Calculated properties

| crystal | symmetry | case | method | result |
|---|---|---|---|---|
| ScNbSe<sub>4</sub> | P-6m2 | - | vdW-DF | atomic volume 26.2 A^3/atom |
| delafossite InCuO<sub>2</sub> | - | - | DFT (LDA) | calculated direct band gap 0.513 eV |
| RbTlV<sub>2</sub>O<sub>6</sub> | Pm | - | PBE+U | atomic volume 16.5 A^3/atom |
| B<sub>4</sub>N<sub>3</sub>As | P-6m2 | - | PBE+D3 | calculated electronic band gap 0.36 eV |
| TaWN<sub>2</sub> | P3m1 | (11-20)-plane biaxial strain: +2% | DFT-PBE | ε<sub>⊥</sub> (normal to the (11-20) plane) -2.916 % |
| CdMgSe<sub>2</sub> | P3m1 | - | optB88-vdW | orientationally averaged effective hole mass (harmonic average) 0.349 mₑ |
| TaP | P-62m | - | DFT-PBEsol | formation energy per atom -0.38 eV atom⁻¹ |
| AgAlO<sub>2</sub> | Pna2<sub>1</sub> | +2.4% (010) biaxial strain, out-of-plane dimension fixed | DFT-PBEsol | total energy per atom referenced to zero strain 10.47 meV atom⁻¹; average of the two in-plane principal stresses (tension taken as positive) 5.649 GPa |